First-principles data

According to BEEF-vdW, a N dopant on a Si site (site 2 of 2) in ZrTiPt2Si2 (P-4m2, #115) (1 out of 8) has a substitution energy E_sub of 3.61 eV.
At the PET-OMat-S (machine-learned potential) level, Si substituting for Bi (site 3 of 3) in Bi3InS6 (Cm) (1 in 9) (remark: doubtful: it includes the strain energy of another functional's geometry) shows a substitution energy E_sub of 0.35 eV.
According to GGA-PBEsol, a Mn dopant on a Hf site in Hf2AlGe4 (P-4m2, #115) (1 out of 8) has a substitution energy E_sub of 2.44 eV.
At the vdW-DF-cx level, a Bi dopant on a Si site (site 5 of 7) in Si11C (Pmm2, #25) (1 out of 44) (remark: doubtful: it includes the strain energy of another functional's geometry) shows a substitution energy E_sub of 1.59 eV.
According to HSE, a Cd dopant on a Ga site (site 1 of 7) in Ga7P3Sb4 (Cm, #8) (1 out of 21) (remark: doubtful: it includes the strain energy of another functional's geometry) has a substitution energy E_sub of 0.89 eV.
According to HSE, a S dopant on a Te site (site 1 of 2) in Y4SnPTe2 (P2/m, #10) (1 out of 8) has a substitution energy E_sub of -0.36 eV.
At the r2SCAN+D3(BJ) level, a vanadium dopant on a Si site in K2NiF4-type C2S (1 out of 9) shows a substitution energy E_sub of 1.08 eV.
According to r²SCAN, a Bi dopant on a Te site (next to 1 Hg and 3 Zn) in HgZn3SeTe3 (P3m1, #156) (1 out of 12) has a substitution energy E_sub of 1.68 eV.
According to rMS-RPBEl, a Si dopant on an Al site in SrTaIr2Al (I-4m2, #119) (1 out of 5) (remark: doubtful: it includes the strain energy of another functional's geometry) has a substitution energy E_sub of 0.19 eV.
According to BEEF-vdW, a Pd dopant on an Ag site in AgCuAl3 (P-3m1, #164) (1 out of 8) (remark: doubtful: it includes the strain energy of another functional's geometry) has a substitution energy E_sub of -2.24 eV.
According to r²SCAN, a Cr dopant on a Ni site (site 1 of 2) in Ni3GeS4 (I-42m, #121) (1 out of 12) (remark: doubtful: it includes the strain energy of another functional's geometry) has a substitution energy E_sub of -0.16 eV.
According to r²SCAN, P substituting for S (site 2 of 3) in InGaS3 (P61) (1 in 18) has a substitution energy E_sub of 2.20 eV.
At the HSE level, Sb substituting for P in CsRbCd2P2 (P-3m1) (1 in 8) shows a substitution energy E_sub of -0.08 eV.
According to LDA, N substituting for C in Cr23C6 (Fm-3m) (1 in 6) (remark: doubtful: it includes the strain energy of another functional's geometry) has a substitution energy E_sub of -1.01 eV.
According to N12, As substituting for Si in LiAlSi (F-43m) (1 in 16) has a substitution energy E_sub of -0.24 eV.
At the optB88-vdW level, a Ba dopant on a Sr site in SrCa2ZnN (Pmmm, #47) (1 out of 6) (remark: doubtful: it includes the strain energy of another functional's geometry) shows a substitution energy E_sub of 0.42 eV.
According to SevenNet-l3i5 (machine-learned potential), a Hf dopant on a Ti site in TiRu2NiAl2 (P4mm, #99) (1 out of 4) has a substitution energy E_sub of 0.25 eV.
According to GAM, a S dopant on an I site in gold monoiodide (Cmcm, #63) (1 out of 16) (remark: doubtful: it includes the strain energy of another functional's geometry) has a substitution energy E_sub of 1.62 eV.
According to SevenNet-l3i5 (machine-learned potential), a Sn dopant on a Si site in CaLaGaSi (Amm2, #38) (1 out of 7) has a substitution energy E_sub of -0.15 eV.
At the PBEsol+D3(BJ) level, a N dopant on an O site (site 5 of 5) in Li4TeO5 (P-1, #2) (1 out of 20) (remark: doubtful: it includes the strain energy of another functional's geometry) shows a substitution energy E_sub of 5.19 eV.
According to r2SCAN+D3(BJ)+SOC, a Na dopant on an Au site in β-Ti3Au (Pm-3n, #223) (1 out of 8) has a substitution energy E_sub of 5.19 eV.
According to r²SCAN, a Pd dopant on a Ge site (site 1 of 2) in ZrTiGe2O8 (P2, #3) (1 out of 4) has a substitution energy E_sub of 4.34 eV.
At the PET-MAD-S 1.6 (machine-learned potential) level, a Zn dopant on an In site (site 4 of 4) in In4Au3SnBi (P3m1, #156) (1 out of 16) shows a substitution energy E_sub of 0.29 eV.
According to r²SCAN, a Sn dopant on an Al site (site 2 of 3) in MoAl5 (P6322, #182) (1 out of 30) has a substitution energy E_sub of 1.29 eV.
At the MACE-MPA-0 (machine-learned potential) level, a Bi dopant on a Si site in Ti2CSi (P63/mmc, #194) (1 out of 8) shows a substitution energy E_sub of 1.55 eV.
According to GGA-PBEsol, a Si dopant on an Al site in Ti2MnPt2CuAl2 (P-4m2, #115) (1 out of 8) has a substitution energy E_sub of 0.63 eV.
At the GGA-PBEsol level, Si substituting for Al (6-fold site) in Ba3Mg2Al7 (R-3m) (1 in 28) (remark: doubtful) shows a substitution energy E_sub of -0.11 eV.
According to HSE, Au substituting for Hg in Cd3HgSe4 (Pmn21) (1 in 4) (remark: doubtful: it includes the strain energy of another functional's geometry) has a substitution energy E_sub of 1.84 eV.
According to r2SCAN+D4, a Sb dopant on a Te site in Hg3STe2 (C2, #5) (1 out of 8) has a substitution energy E_sub of 0.98 eV.
At the SevenNet-0 (machine-learned potential) level, a Ru dopant on a Sc site in Sc4C3 (I-43d, #220) (1 out of 16) shows a substitution energy E_sub of 0.28 eV.
At the r²SCAN level, a Sr dopant on an In site (site 2 of 2) in c-indium sesquioxide (1 out of 16) shows a substitution energy E_sub of 0.23 eV.
According to LDA, an Al dopant on a Pb site (site 1 of 5) in Pb5Sn2S5Se2 (Cm, #8) (1 out of 15) (remark: doubtful: it includes the strain energy of another functional's geometry) has a substitution energy E_sub of -0.11 eV.